Simulation summary

Y2ZrO5 (P21/c) | PBE0 | calculated direct gap E_g^dir: 6.34 eV | ρ: 5.43 g/cm³ | E_compound − E_competing phases: 56 meV/atom
GdNi₂ (Fd3̄m), (210) surface plane | r²SCAN | surface formation energy: 1.61 J m⁻²
Fe4CoSiB2 (I4/mcm) | r²SCAN | formation energy per atom: -0.22 eV per atom
Ti₄Cd₂N (Fd3̄m), (211) surface plane | r2SCAN+rVV10 | surface formation energy: 1.51 J m⁻²
NiSn(BO3)2 (R-3) | HSE (remark: the magnetic order is undecided) | site magnetic moment (max.): 1.75 Bohr magnetons | saturation magnetization: 0.00 T | energy advantage of parallel spin alignment over the best alternative arrangement: 0.0 meV per magnetic atom
ThZrBi (I4/mmm) | r2SCAN+rVV10 | V/N: 28.1 Å3/atom
Mg3AlMo4N8 (P63/mmc) | r²SCAN | modulus of rigidity: 192 GPa | E-modulus: 466 GPa
NbRe (Cmmm), (131) surface | r²SCAN | surface formation energy: 3.01 J m⁻²
PdAu (R3̄m), (101̄1) surface plane | RPBE | surface formation energy: 1.04 J m⁻²
Ag4Ta7VF48 (P1) | r2SCAN+D4 (remark: the magnetic order is undecided) | total magnetic moment per atom: 0.07 μB per atom
Pb₄TiO₁₀ (P1̄) | HSE | calculated direct gap E_g^dir: 1.29 eV | calculated E_g (with SOC): 1.33 eV
TaMn3 (P3m1) | r²SCAN | lowest formation energy of an A_B + B_A antisite defect pair: -0.18 eV